First-principles data

1. HfTi7Ta4Fe4 (No. 12): DFT (r2SCAN) average bond length from Ti to its 13 closest atoms 2.910 Å, average bond length from Hf to its 13 closest atoms 2.986 Å
2. Zr5Ti3Pd2Au2 (No. 44): DFT (r2SCAN) average bond length from Ti to its 13 closest atoms 3.072 Å